Zn on Hf's site near the interface of amorphous HfO2 on amorphous In3GaZn2O8, 2.5 Å into the amorphous HfO2 from interface 2, at a site bonded to 7 O
functional: HISS
remark: one site in one model; shallow levels aren't counted; includes a wider rearrangement of the stack
most stable defect charge state with the Fermi energy at the amorphous In3GaZn2O8 valence-band edge: 0.00 e
stable charge state at the CBM of amorphous In3GaZn2O8: -2 e